{"compound": "clean (111) surface of rhodium", "system": "surface Rh atom (bonded to 9 Rh, and to Cl of the adsorbate; level with the adsorbate-free surface's top heavy atom; one of 3 alike) beside intact adsorbed SiHCl3, coverage 1.01 × 10¹⁴ cm⁻²", "method": "r2SCAN+rVV10", "remark": "at best metastable, as a reacted form is lower", "shortest Rh–Rh bond length [Å]": 2.67, "longest Rh–Rh bond length [Å]": 2.72, "surface–adsorbate Rh–Cl bond length [Å]": 2.79}